DFT results

According to PBEsol, polar orthorhombic (Pca21) ZrO2 with Sr on 3.12% of the cation sites, compensating vacancies on 1.56% of the O sites and uncompensated vacancies on 3.12% of the O sites (stress-free, one quasi-random Zr31SrO61 cell, uniform polarization reversal with the polar and spacer layers swapping roles) (remark: the same calculation in r2SCAN+rVV10 missed its lab check; real films switch at far lower fields) has an intrinsic coercive field from the maximum slope of the switching path, forward of 8.0 MV/cm and a theoretical intrinsic coercivity from the steepest slope of the polarization-reversal path, backward of 4.0 MV/cm. At the r2SCAN+rVV10 level, polar orthorhombic (Pca21) ZrO2 with Sr on 6.25% of the cation sites and W on 6.25% of the cation sites (stress-free, one quasi-random Zr28Sr2W2O64 cell, uniform polarization reversal through the tetragonal structure) (remark: this method missed its lab check; probably an upper bound; real films switch at far lower fields) shows an intrinsic coercive field from the maximum slope of the switching path, forward of 5.1 MV/cm and a theoretical intrinsic coercivity from the steepest slope of the polarization-reversal path, backward of 6.1 MV/cm. According to r2SCAN, ZrO2 (polar orthorhombic Pca2₁) doped with La on 6.25% of the cation sublattice and charge-balanced by vacancies on 1.56% of O sites (uniform switching through the tetragonal structure, (111) film, ε_biax = -1%, one quasirandom Zr30La2O63 cell) (remark: the same calculation in r2SCAN+rVV10 missed its lab check; real films switch at far lower fields) has an intrinsic coercive field from the maximum slope of the switching path, forward of 8.8 MV/cm and a theoretical intrinsic coercivity from the steepest slope of the polarization-reversal path, backward of 2.5 MV/cm. At the PBEsol level, Mg-W co-doped wurtzite AlN with 6.25% Mg and 2.08% W on the cation sites (zero stress, single Al44Mg3WN48 SQS, homogeneous polarization switching via the nonpolar h-BN-like phase) (remark: the same calculation in r2SCAN+rVV10 missed its lab check; real films switch at far lower fields) shows an intrinsic coercive field from the maximum slope of the switching path, forward of 21.7 MV/cm and a theoretical intrinsic coercivity from the steepest slope of the polarization-reversal path, backward of 22.9 MV/cm. At the PBEsol level, Hf0.5Zr0.5O2 (polar orthorhombic Pca2₁) doped with Lu on 6.25% of the cation sublattice and charge-balanced by vacancies on 1.56% of O sites (biaxially strained (-2%) (001) film, single Hf15Zr15Lu2O63 SQS, coherent polarization reversal, O-crossing path through Pbcm (cation planes traversed)) (remark: the same calculation in r2SCAN+rVV10 missed its lab check; real films switch at far lower fields) shows an intrinsic coercive field from the maximum slope of the switching path, forward of 19.7 MV/cm and a theoretical intrinsic coercivity from the steepest slope of the polarization-reversal path, backward of 18.7 MV/cm. According to r2SCAN+rVV10, the polar Pca2₁ phase of ZrO2 with 3.12 cat.% Zn and 3.12 cat.% Mo (zero stress, single Zr30ZnMoO64 SQS, homogeneous polarization switching via the tetragonal phase) (remark: this method missed its lab check; real films switch at far lower fields) has an intrinsic coercive field from the maximum slope of the switching path, forward of 6.9 MV/cm and a theoretical intrinsic coercivity from the steepest slope of the polarization-reversal path, backward of 7.2 MV/cm. According to r2SCAN+rVV10, polar orthorhombic Hf0.5Zr0.5O2 (space group Pca2₁) (film orientation (101), biaxial strain 0%, one Hf16Zr16O64 SQS, switching path: uniform, polar ↔ spacer layer swap) (remark: this method missed its lab check; another path to the same state is lower; real films switch at far lower fields) has an intrinsic coercive field from the maximum slope of the switching path, forward of 15.2 MV/cm and a theoretical intrinsic coercivity from the steepest slope of the polarization-reversal path, backward of 14.8 MV/cm. At the r2SCAN level, polar orthorhombic (Pca21) ZrO2 with Pr on 6.25% of the cation sites and compensating vacancies on 1.56% of the O sites (stress-free, one quasi-random Zr30Pr2O63 cell, uniform polarization reversal with oxygen crossing the cation planes, through Pbcm) (remark: the same calculation in r2SCAN+rVV10 missed its lab check; real films switch at far lower fields) shows an intrinsic coercive field from the maximum slope of the switching path, forward of 15.0 MV/cm and a theoretical intrinsic coercivity from the steepest slope of the polarization-reversal path, backward of 14.5 MV/cm. According to LDA, wurtzite GaN with Sr on 4.17% of the cation sites and Hf on 4.17% of the cation sites (stress-free, one quasi-random Ga44Sr2Hf2N48 cell, uniform polarization reversal through the layered hexagonal structure) (remark: the same calculation in r2SCAN+rVV10 missed its lab check; real films switch at far lower fields) has an intrinsic coercive field from the maximum slope of the switching path, forward of 37.0 MV/cm and a theoretical intrinsic coercivity from the steepest slope of the polarization-reversal path, backward of 35.9 MV/cm. At the r2SCAN+rVV10 level, the polar Pca2₁ phase of HfO2 with 6.25 cat.% Y and 6.25 cat.% Nb (biaxially strained (+2%) (001) film, single Hf28Y2Nb2O64 SQS, coherent polarization reversal, O-crossing path through Pbcm (cation planes traversed)) (remark: this method missed its lab check; real films switch at far lower fields) shows an intrinsic coercive field from the maximum slope of the switching path, forward of 16.4 MV/cm and a theoretical intrinsic coercivity from the steepest slope of the polarization-reversal path, backward of 16.4 MV/cm. At the PBEsol level, Sr-Ge co-doped wurtzite AlN with 8.33% Sr and 8.33% Ge on the cation sites (zero stress, single Al40Sr4Ge4N48 SQS, homogeneous polarization switching via the nonpolar h-BN-like phase) (remark: the same calculation in r2SCAN+rVV10 missed its lab check; real films switch at far lower fields) shows an intrinsic coercive field from the maximum slope of the switching path, forward of 32.2 MV/cm and a theoretical intrinsic coercivity from the steepest slope of the polarization-reversal path, backward of 32.5 MV/cm. According to LDA, polar orthorhombic (Pca21) HfO2 with Ca on 6.25% of the cation sites and Nb on 12.5% of the cation sites (stress-free, one quasi-random Hf26Nb4Ca2O64 cell, uniform polarization reversal through the tetragonal structure) (remark: the same calculation in r2SCAN+rVV10 missed its lab check; the tetragonal structure is distorted; real films switch at far lower fields) has an intrinsic coercive field from the maximum slope of the switching path, forward of 15.3 MV/cm and a theoretical intrinsic coercivity from the steepest slope of the polarization-reversal path, backward of 16.4 MV/cm. According to r2SCAN, wurtzite ZnO doped with 25% Cd on the cation sites (film orientation (0001), biaxial strain +3%, one Zn36Cd12O48 SQS, switching path: uniform, via layered hexagonal) (remark: the same calculation in r2SCAN+rVV10 missed its lab check; real films switch at far lower fields) has an intrinsic coercive field from the maximum slope of the switching path, forward of 14.4 MV/cm and a theoretical intrinsic coercivity from the steepest slope of the polarization-reversal path, backward of 14.2 MV/cm. According to LDA, ZrO2 (polar orthorhombic Pca2₁) doped with Lu on 6.25% of the cation sublattice and charge-balanced by vacancies on 1.56% of O sites (film orientation (111), biaxial strain +2%, one Zr30Lu2O63 SQS, switching path: uniform, polar ↔ spacer layer swap) (remark: the same calculation in r2SCAN+rVV10 missed its lab check; real films switch at far lower fields) has an intrinsic coercive field from the maximum slope of the switching path, forward of 5.1 MV/cm and a theoretical intrinsic coercivity from the steepest slope of the polarization-reversal path, backward of 4.5 MV/cm. At the r2SCAN level, the polar Pca2₁ phase of HfO2 with 6.25 cat.% Y and 3.12 cat.% Mo (zero external stress, one special quasi-random Hf29Y2MoO64 cell, domain-wall-free switching with interchange of the spacer and polar layers) (remark: the same calculation in r2SCAN+rVV10 missed its lab check; another path to the same state is lower; real films switch at far lower fields) shows an intrinsic coercive field from the maximum slope of the switching path, forward of 16.4 MV/cm and a theoretical intrinsic coercivity from the steepest slope of the polarization-reversal path, backward of 14.0 MV/cm. At the r2SCAN+rVV10 level, ZrO2 (polar orthorhombic Pca2₁) doped with Nd on 6.25% of the cation sublattice and charge-balanced by vacancies on 1.56% of O sites (film orientation (001), biaxial strain 0%, one Zr30Nd2O63 SQS, switching path: uniform, polar ↔ spacer layer swap) (remark: this method missed its lab check; real films switch at far lower fields) shows an intrinsic coercive field from the maximum slope of the switching path, forward of 8.1 MV/cm and a theoretical intrinsic coercivity from the steepest slope of the polarization-reversal path, backward of 3.1 MV/cm.